PBEsol predicts that KRb3Ag4Se4 in I4mm (+5.4% shear strain between [001] and [110]) has a strain energy of 2.555 meV atom⁻¹ and a shear stress τ of 0.567 GPa.
MACE-MPA-0 (machine-learned potential) predicts that Ge₆SiC in R3m, #160 (-0.5% uniaxial strain along [0001]) has a strain energy of 0.173 meV atom⁻¹ and a stress along the uniaxial loading direction (positive for tension) of -0.549 GPa.
PBEsol predicts that CsY₂TlSe₄ in P-6m2, #187 (+1% uniaxial strain along [0001], other dimensions held) has a strain energy of 0.706 meV atom⁻¹ and a stress along the uniaxial loading direction (positive for tension) of 0.764 GPa.
PET-OMat-S+D3(BJ) (machine-learned potential) predicts that γ-InSe in R3m (-2% biaxial strain in the (0001) plane) has a strain energy of 5.549 meV atom⁻¹ and a mean in-plane stress σ∥ (positive = tensile) of -1.552 GPa.
r²SCAN gives Mg₅SeTe₄ in I-4m2, #119 (-3% biaxial strain in the (001) plane) a strain energy of 7.656 meV atom⁻¹ and a mean in-plane stress σ∥ (positive = tensile) of -1.316 GPa.
r²SCAN predicts that GaAl₂PAs₂ in I-4m2, #119 (+3.6% biaxial strain in the (001) plane) has a strain energy of 21.09 meV atom⁻¹ and a mean in-plane stress σ∥ (positive = tensile) of 4.134 GPa.
PBEsol predicts that zircon-type BVO (+2.25% biaxial strain in the (001) plane, other dimensions held) has a strain energy of 9.820 meV atom⁻¹ and a mean in-plane stress σ∥ (positive = tensile) of 4.533 GPa.
SevenNet-0+D3(BJ) (machine-learned potential) predicts that Cu₂Al₂SeSTe₂ in C2, #5 (-1.5% uniaxial strain along [010]) has a strain energy of 0.553 meV atom⁻¹ and a stress along the uniaxial loading direction (positive for tension) of -0.499 GPa.
PBEsol predicts that InGaAl₃P₅ in Imm2, #44 (+0.5% biaxial strain in the (001) plane) has a strain energy of 0.394 meV atom⁻¹ and a mean in-plane stress σ∥ (positive = tensile) of 0.590 GPa.
PBEsol predicts that Cd₂Zn₃S₃Se₂ in Imm2, #44 (+3% biaxial strain in the (010) plane, other dimensions held) (remark: doubtful: two programs disagree under PBEsol) has a strain energy of 18.07 meV atom⁻¹.
PET-OMAD-S (machine-learned potential) predicts that nickel nitride (Ni₃N) in P6₃22, #182 (+2.4% biaxial strain in the (10-10) plane) has a strain energy of 9.749 meV atom⁻¹ and a mean in-plane stress σ∥ (positive = tensile) of 6.761 GPa.
rev-vdW-DF2 predicts that Ag3TaSSe3 in R3m (-2.25% biaxial strain in the (0001) plane, other dimensions held) has a strain energy of 4.344 meV atom⁻¹ and a mean in-plane stress σ∥ (positive = tensile) of -1.093 GPa.
r²SCAN predicts that Al₃B₂As₅ in Imm2, #44 (+3% biaxial strain in the (100) plane) has a strain energy of 23.21 meV atom⁻¹ and a mean in-plane stress σ∥ (positive = tensile) of 6.254 GPa.
PET-OMAD-S (machine-learned potential) gives Ga₂AlAs₃ in I-4m2, #119 (+2% biaxial strain in the (001) plane) a strain energy of 5.367 meV atom⁻¹ and a mean in-plane stress σ∥ (positive = tensile) of 1.841 GPa.
PBEsol gives stannite Cu₂HgSnSe₄ in I-42m, #121 (+4.5% shear strain between [001] and [110]) a strain energy of 4.541 meV atom⁻¹ and a shear stress τ of 1.331 GPa.
SevenNet-l3i5+D3(BJ) (machine-learned potential) predicts that Zn₃Se₂Te in Imm2, #44 (+1.5% biaxial strain in the (001) plane) has a strain energy of 1.620 meV atom⁻¹ and a mean in-plane stress σ∥ (positive = tensile) of 0.700 GPa.
rigid-ion Morse (force field) predicts that strontium dialuminate (SrAl₄O₇) in C2/c, #15 (+1% biaxial strain in the (001) plane) has a strain energy of 1.618 meV atom⁻¹ and a mean in-plane stress σ∥ (positive = tensile) of 2.033 GPa.
vdW-DF-cx gives antiperovskite Mg₃NSb (-1.6% biaxial strain in the (001) plane) a strain energy of 4.960 meV atom⁻¹ and a mean in-plane stress σ∥ (positive = tensile) of -2.932 GPa.
SevenNet-l3i5 (machine-learned potential) gives SrMn₂Sb₂ in P-3m1, #164 (+2% biaxial strain in the (0001) plane) (remark: not the ground state; doubtful: it relaxed to a cell whose proportions differ from the given one's by over 8%) a strain energy of 3.820 meV atom⁻¹ and a mean in-plane stress σ∥ (positive = tensile) of 1.075 GPa.
r2SCAN+rVV10 predicts that 1T-hafnium diselenide (+1% uniaxial strain along [0001]) has a strain energy of 0.229 meV atom⁻¹ and a stress along the uniaxial loading direction (positive for tension) of 0.320 GPa.
PBEsol gives BaWF₆ in Fm-3m, #225 (+2% uniaxial strain along [001]) a strain energy of 2.968 meV atom⁻¹ and a stress along the uniaxial loading direction (positive for tension) of 1.843 GPa.
PET-MAD-S 1.6 (machine-learned potential) gives Ti₂Rh in I4/mmm, #139 (+1% biaxial strain in the (100) plane) a strain energy of 2.246 meV atom⁻¹ and a mean in-plane stress σ∥ (positive = tensile) of 2.237 GPa.
HISS predicts that cobalt monoboride (CoB) in Pnma, #62 (+0.8% biaxial strain in the (001) plane) has a strain energy of 1.746 meV atom⁻¹ and a mean in-plane stress σ∥ (positive = tensile) of 4.619 GPa.
r²SCAN gives barium aluminum niobate (Ba₂AlNbO₆) in Fm-3m, #225 (+2.4% uniaxial strain along [111], other dimensions held) a strain energy of 7.793 meV atom⁻¹ and a stress along the uniaxial loading direction (positive for tension) of 8.018 GPa.